Simulation summary

the reaction Mo(CH2CHCH2)Cp(CO)2* → MoCp(CO)2* + CH2CHCH2* on Mo(321) precovered with 10.8 H per nm², 1.67 nm² cell by rev-vdW-DF2 (remark: this method missed its lab check on clean surfaces' barriers) -> transition-state energy relative to the gas-phase reactant -2.39 eV
the reaction Ir(EtCp)(cod)* → Ir(EtCp)* + cod* on Ir(211) precovered with 1.1 (EtCp) per nm², 1.82 nm² cell, cod: 1,5-cyclooctadiene by rev-vdW-DF2 (remark: this method missed its lab check on clean surfaces' barriers; the layer rearranges into a higher form than its reference, and a lower one may exist; close to its periodic image, so may depend on the cell's size; the search may have missed a lower arrangement of the layer; only an estimate, as no saddle converged) -> transition-state energy relative to the gas-phase reactant -2.71 eV